DFT results

Compound & Space group & Theory & Formation energy referenced to the P21/c phases of K$_{2}$SnI$_{6}$ and Rb$_{2}$SnI$_{6}$ [meV per atom] \\
\hline
KRbSnI$_{6}$ & Pc & DFT (r2SCAN) & 1.732 \\